Calculated properties

| crystal | system | method | remark | elastic tensor component C$_{11}$ [GPa] | elastic tensor component C$_{22}$ [GPa] | elastic tensor component C$_{33}$ [GPa] | elastic tensor component C$_{23}$ [GPa] | elastic tensor component C$_{13}$ [GPa] | elastic tensor component C$_{12}$ [GPa] |
|---|---|---|---|---|---|---|---|---|---|
| polar orthorhombic (Pca21) HfO2 with Gd on 6.25% of the cation sites and compensating vacancies on 1.56% of the O sites | stress-free, one quasi-random Hf30Gd2O63 cell, single domain, axis 1 the long one and 3 along the polarization as counted from fluorite | DFT (r2SCAN) | not checked against measurements | 361 | 391 | 389 | 127 | 108 | 141 |
| HfO$_2$ (Pca2₁) | film orientation (001), biaxial strain -3%, domain state: single, tensor axes: 1 = long axis, 3 = P direction from the fluorite reference | r2SCAN+rVV10 | not checked against measurements | 515 | 429 | 457 | 170 | 160 | 234 |